| Compound | Space group | Case | Method | Density of states N(E) averaged over approximately E$_F$ ± 0.2 eV [states/eV per atom] |
|---|---|---|---|---|
| TaAsTe | P4/nmm, no. 129 | at the lattice parameters of TaAsSe | rMS-RPBEl | 0.756 |